DFT results

Cr1 Cu2 O4 [#141]
functional: r2SCAN+U
average Cu Bader charge: 1.21 e
average Cr Bader charge: 2.03 e
average O Bader charge: -1.11 e

Ca2 Ge4 Mg1 Pd3 [#115]
functional: DFT (r2SCAN)
average Ca Bader charge: 1.43 e
average Mg Bader charge: 1.55 e
average Pd Bader charge: -0.89 e
average Ge Bader charge: -0.43 e

Ag2 Al2 Au7 [#44]
functional: DFT (r2SCAN)
average Ag Bader charge: 0.19 e
average Au Bader charge: -0.60 e
average Al Bader charge: 1.90 e

Al1 In2 P3 [#119]
functional: DFT (r2SCAN)
average In Bader charge: 0.96 e
average Al Bader charge: 2.17 e
average P Bader charge: -1.37 e

ordered MgIn0.25Ga3.75 [#123]
functional: DFT (r2SCAN)
average Mg Bader charge: 1.58 e
average In Bader charge: 0.22 e
average Ga Bader charge: -0.44 e

LaYZnAl [F-43m]
functional: DFT (r2SCAN)
average La Bader charge: 1.08 e
average Y Bader charge: 1.45 e
average Zn Bader charge: -1.01 e
average Al Bader charge: -1.51 e

Be13 Dy1 [#226]
functional: DFT (r2SCAN)
average Dy Bader charge: 1.49 e
average Be Bader charge: -0.11 e

Sc1 Sn1 Sr1 [#129]
functional: DFT (r2SCAN)
average Sr Bader charge: 1.32 e
average Sc Bader charge: 1.25 e
average Sn Bader charge: -2.57 e

C12H17PS [#1]
functional: r2SCAN+rVV10
average C Bader charge: -0.16 e
average H Bader charge: 0.03 e
average P Bader charge: 2.42 e
average S Bader charge: -1.07 e

Ag1 Mg3 Pt2 [#65]
functional: DFT (r2SCAN)
average Mg Bader charge: 1.61 e
average Pt Bader charge: -1.97 e
average Ag Bader charge: -0.89 e

Ni1 Y3 Zn2 [#62]
functional: DFT (r2SCAN)
average Y Bader charge: 1.43 e
average Ni Bader charge: -1.44 e
average Zn Bader charge: -1.43 e

Mg1 Sc1 Sn1 [#194]
functional: DFT (r2SCAN)
average Sc Bader charge: 1.24 e
average Mg Bader charge: 1.48 e
average Sn Bader charge: -2.72 e

As2 Ga1 Ti5 [#140]
functional: DFT (r2SCAN)
average Ti Bader charge: 1.02 e
average Ga Bader charge: -1.49 e
average As Bader charge: -1.81 e

Ba1 Pd1 [#62]
functional: DFT (r2SCAN)
average Ba Bader charge: 1.15 e
average Pd Bader charge: -1.15 e

Cl3 H1 Pu2 [#12]
functional: r2SCAN+U
average Pu Bader charge: 1.50 e
average H Bader charge: -0.72 e
average Cl Bader charge: -0.76 e

Co1 Cu1 P2 Zr4 [#6]
functional: DFT (r2SCAN)
average Zr Bader charge: 1.46 e
average Co Bader charge: -1.34 e
average Cu Bader charge: -1.17 e
average P Bader charge: -1.68 e

Au7 Ga1 Zn2 [#15]
functional: DFT (r2SCAN)
average Au Bader charge: -0.31 e
average Zn Bader charge: 0.69 e
average Ga Bader charge: 0.78 e

Lu2 S3 [#62]
functional: DFT (r2SCAN)
average Lu Bader charge: 1.98 e
average S Bader charge: -1.32 e

B4 Mo3 O12 Pb1 [#5]
functional: r2SCAN+U
average Pb Bader charge: 1.51 e
average Mo Bader charge: 2.20 e
average B Bader charge: 2.42 e
average O Bader charge: -1.48 e

Ag2 Zn1 [#12]
functional: DFT (r2SCAN)
average Ag Bader charge: -0.11 e
average Zn Bader charge: 0.22 e

Ag1 Al1 O2 [#122]
functional: DFT (r2SCAN)
average Ag Bader charge: 0.61 e
average Al Bader charge: 2.56 e
average O Bader charge: -1.59 e

Ge2 Hf5 Sn1 [#140]
functional: DFT (r2SCAN)
average Hf Bader charge: 1.04 e
average Sn Bader charge: -1.83 e
average Ge Bader charge: -1.70 e

Au2GeP2 [C2/m]
functional: DFT (r2SCAN)
average Au Bader charge: -0.11 e
average Ge Bader charge: 0.45 e
average P Bader charge: -0.12 e

NaIn2AlCl6 [P-3m1]
functional: r2SCAN+rVV10
average Na Bader charge: 0.88 e
average In Bader charge: 0.82 e
average Al Bader charge: 2.47 e
average Cl Bader charge: -0.83 e

Eu1 Ge1 S4 Zn1 [#70]
functional: DFT (r2SCAN)
average Eu Bader charge: 1.60 e
average Zn Bader charge: 0.94 e
average Ge Bader charge: 1.37 e
average S Bader charge: -0.98 e

Al1 Cu2 Ni1 [#123]
functional: DFT (r2SCAN)
average Cu Bader charge: -0.48 e
average Ni Bader charge: -0.83 e
average Al Bader charge: 1.78 e

Cs1 Fe1 Sc1 Se3 [#63]
functional: r2SCAN+rVV10
average Cs Bader charge: 0.80 e
average Fe Bader charge: 0.86 e
average Sc Bader charge: 1.78 e
average Se Bader charge: -1.15 e

Mn8 Ru1 [#139]
functional: DFT (r2SCAN)
average Mn Bader charge: 0.13 e
average Ru Bader charge: -1.04 e

Au6 In1 Pd1 [#38]
functional: DFT (r2SCAN)
average Pd Bader charge: -0.06 e
average Au Bader charge: -0.14 e
average In Bader charge: 0.92 e

As2 Cs1 Te4 [#1]
functional: r2SCAN+rVV10
average Cs Bader charge: 0.77 e
average As Bader charge: 0.05 e
average Te Bader charge: -0.22 e

In3 Ti4 Zr1 [#123]
functional: DFT (r2SCAN)
average Zr Bader charge: 0.53 e
average Ti Bader charge: 0.67 e
average In Bader charge: -1.07 e

La1 Mg1 Zn2 [#225]
functional: DFT (r2SCAN)
average La Bader charge: 1.18 e
average Mg Bader charge: 1.41 e
average Zn Bader charge: -1.30 e